tetragonal YAu2GaAl (P4/nmm), neutral Au-site vacancy (VAu) (4-fold site), 30-atom cell by r2SCAN -> N(E) within ~0.4 eV of EF 0.447 states/eV per atom
monoclinic Pt3SSe3Te2 (Cm) by rev-vdW-DF2 -> N(E) within ~0.4 eV of EF 0.261 states/eV per atom
Ca2MnNi4As3 (P-4m2), neutral Ni vacancy (site 2 of 3), 30-atom cell by r2SCAN (remark: not the ground state) -> N(E) within ~0.4 eV of EF 0.573 states/eV per atom, near-EF spin polarization 2.31 %, net magnetic moment of the simulation cell (spin only) 12.21 μ_B, highest spin magnetic moment among all atomic sites 3.890 μ_B
monoclinic TiAu4 (C2/m), Bi-on-Ti substitution (BiTi), 1 in 6 by r2SCAN+rVV10 -> N(E) within ~0.4 eV of EF 0.528 states/eV per atom
TiGe2 (P6222) by vdW-DF-cx -> N(E) within ~0.4 eV of EF 0.460 states/eV per atom
hexagonal SrPt3Ga2 (P6/mmm) by HSE06 (remark: doubtful) -> N(E) within ~0.4 eV of EF 0.172 states/eV per atom
orthorhombic Cr2ZnN (Cmcm) by PBEsol -> N(E) within ~0.4 eV of EF 0.885 states/eV per atom
cubic SrIn5 (F-43m) by MS0 -> N(E) within ~0.4 eV of EF 0.523 states/eV per atom
orthorhombic Ta4TiWMo10 (Cmmm) by AM05 -> N(E) within ~0.4 eV of EF 0.606 states/eV per atom
Sc6As3PS2 (C2/m), neutral S-on-As antisite (site 1 of 2), 36-atom cell by rev-vdW-DF2 -> N(E) within ~0.4 eV of EF 0.341 states/eV per atom
tetragonal Y2BiO2 (I4/mmm), Cd-on-Y substitution (CdY), 10% Cd by LDA -> N(E) within ~0.4 eV of EF 0.140 states/eV per atom
Zr3Pd4Sb4 (P1), neutral Sb vacancy (site 3 of 4), 33-atom cell by r2SCAN -> N(E) within ~0.4 eV of EF 0.381 states/eV per atom
Ta2Co (I4/mcm), Pd substituting for Co, 1 in 8 by r2SCAN (remark: doubtful: the average over energy may be far from the value at the Fermi level itself, and can even change the other way) -> N(E) within ~0.4 eV of EF 0.847 states/eV per atom
Sc4Ir2In (R-3m) by HISS -> N(E) within ~0.4 eV of EF 0.355 states/eV per atom
ZrSi2 (C2/c), Li substituting for Si (next to 4 Si and 4 Zr), 1 in 20 by r2SCAN+SOC -> N(E) within ~0.4 eV of EF 0.226 states/eV per atom
Ti3C2Si (P63/mmc) by r2SCAN -> N(E) within ~0.4 eV of EF 0.302 states/eV per atom
Ni2Zn3Ge (Fd-3m), Pt substituting for Ni, 1 in 8 by PBEsol -> N(E) within ~0.4 eV of EF 0.328 states/eV per atom
tetragonal ScPd14Zn (P4/mmm), neutral antisite Zn on the Pd sublattice (ZnPd) (site 3 of 5), 32-atom cell by HSE06 -> N(E) within ~0.4 eV of EF 0.653 states/eV per atom
D019 Ti3In, Sn-on-Ti substitution (SnTi), 1 in 18 by N12 -> N(E) within ~0.4 eV of EF 1.305 states/eV per atom
orthorhombic Ag14GaSn (Amm2), neutral Ag self-interstitial (Ag_i), 32-atom cell by SG4 -> N(E) within ~0.4 eV of EF 0.258 states/eV per atom
D019 Mn3Ga (P63/mmc) by rMS-RPBEl (remark: not the ground state) -> N(E) within ~0.4 eV of EF 0.826 states/eV per atom, near-EF spin polarization -50.04 %, highest spin magnetic moment among all atomic sites 3.433 μ_B; vs observed: ordered moment = 2.4 μB (D0_19, for Mn)
Zr3TiGe2 (Fmm2) by PBEsol -> N(E) within ~0.4 eV of EF 0.643 states/eV per atom, mixing energy relative to Zr2Ge and Ti2Ge in the I4/mcm structure 29.99 meV/atom
B1 NpSb, Sn-on-Sb substitution (SnSb), 1 in 16 by PBEsol -> N(E) within ~0.4 eV of EF 3.539 states/eV per atom, near-EF spin polarization 93.86 %, net magnetic moment of the simulation cell (spin only) 62.37 μ_B, highest spin magnetic moment among all atomic sites 3.598 μ_B
orthorhombic HfCoAs (Pnma) by HISS -> N(E) within ~0.4 eV of EF 0.179 states/eV per atom
SnGe4 (C2/m), Sb substituting for Sn, 1 in 6 by LDA -> N(E) within ~0.4 eV of EF 0.218 states/eV per atom
tetragonal Ni6In2C (P4/mmm), neutral N in an interstitial position (N_i), 36-atom cell by PBEsol (remark: doubtful: the cell's symmetry or starting geometry may have kept it from a lower structure) -> N(E) within ~0.4 eV of EF 0.638 states/eV per atom
cubic NbMoCr4 (F-43m), neutral Cr-site vacancy (VCr), 24-atom cell by r2SCAN -> N(E) within ~0.4 eV of EF 1.067 states/eV per atom
tetragonal NiCu6Al (P4/mmm), Au-on-Cu substitution (AuCu) (next to 2 Al, 8 Cu and 2 Ni), 1 in 24 by PBEsol -> N(E) within ~0.4 eV of EF 0.381 states/eV per atom
Ba3CrN3 (P63/m), O substituting for N, 1 in 12 by PBEsol -> N(E) within ~0.4 eV of EF 0.298 states/eV per atom, near-EF spin polarization 11.09 %, net magnetic moment of the simulation cell (spin only) 0.890 μ_B, highest spin magnetic moment among all atomic sites 0.599 μ_B
monoclinic Ti5Zn2Ga5 (C2/m) by r2SCAN+SOC -> N(E) within ~0.4 eV of EF 0.541 states/eV per atom
hexagonal CaPt4Al6 (P-6m2), neutral antisite Al on the Ca sublattice (AlCa), 66-atom cell by BEEF-vdW -> N(E) within ~0.4 eV of EF 0.366 states/eV per atom
Zr2FeAl3 (R-3m), neutral Al-on-Zr antisite, 24-atom cell by HSE06 -> N(E) within ~0.4 eV of EF 0.395 states/eV per atom, near-EF spin polarization 15.31 %, net magnetic moment of the simulation cell (spin only) 9.268 μ_B, highest spin magnetic moment among all atomic sites 2.939 μ_B